Simulation summary

[vdW-DF2] VTi2CN2 (I4mm, No. 107), neutral vanadium-site vacancy (v_V), 30-atom supercell, referenced to the pure elements: energy of formation = 1.35 eV
[HISS] H2InPO5(001) slab (P-1, No. 2), 13.0 Å thick film: computed lowest direct band-gap energy E_dir = 6.253 eV
[r2SCAN] MgO2 (Pa-3, No. 205), Mg-site Ti (Ti_Mg), substitution level 1/16: total spin moment ms of the cell = 2 Bohr magnetons, largest on-site spin moment = 0.789 Bohr magnetons
[r2SCAN] AlAu6Pd2(110) slab (C2/m, No. 12), 11.6 Å thick film: surface energy = 1.23 J/m^2